DFT results

Within HSE, the La_Zr defect in monoclinic zirconium dioxide (P21/c) (charge +1, spin 1, about C1 symmetry, nucleus: Zr with 7 O at 2.03 to 2.33 Å, 3.96 Å from the atom with the most spin) (remark: a lower, rearranged state exists; the isotropic part is numerically unsure by about 3 MHz; the isotropic part lacks core polarization) is found to have a smallest-magnitude principal value of the ⁹¹Zr hyperfine tensor of -1.88 MHz, a ⁹¹Zr principal hyperfine coupling constant of intermediate magnitude of -1.96 MHz and a largest-magnitude principal value of the ⁹¹Zr hyperfine tensor of -8.17 MHz.